Computed values

According to r2SCAN+rVV10, mackinawite (ferrous sulfide) (P4/nmm) has a formation energy of -0.53 eV per atom. When FeS (troilite, P-62c) is measured, the formation enthalpy is -100 kJ/mol (298.15 K).

According to r2SCAN+rVV10, a random alloy of SnTe0.233Sb0.767 (Fm-3m) (remark: The cell didn't keep the structure that is given, since the atoms of one kind of site moved 0.16 Å together and it was strained by 5%, so its values are those of a distorted form) has a formation energy of -0.06 eV per atom.

According to r2SCAN+rVV10, Ca₂GeI₆ (P3̄1m) has a formation energy of -1.33 eV per atom.

According to r2SCAN+rVV10, a randomly substituted solid solution of Mo₀.₆₅Zr₀.₃₅Se₂ (R3m) has a formation energy of -0.91 eV per atom.

At the r2SCAN+U level, a random alloy of Ni0.875Mg0.125MoO4 (P2/c) shows a formation energy of -1.82 eV per atom.

According to r2SCAN+rVV10, a randomly substituted solid solution of Nb₃Te₂Se₂ (P6₃/m) has a formation energy of -0.77 eV per atom.

According to r2SCAN+rVV10, NbSe₂ (niobium(IV) selenide) (P6₃/mmc) has a formation energy of -0.99 eV per atom.

At the r2SCAN+U level, FeNbF6 (P-1) shows a formation energy of -2.99 eV per atom.